Computed values

[r²SCAN] Ag7Cu2In3 in Pm, monoclinic: density of states within about 0.4 eV of the Fermi level = 0.282 states/eV per atom
[MACE-MPA-0 (machine-learned potential)] MgPb4S4Se in C2/m, monoclinic: energy of formation = -0.68 eV/atom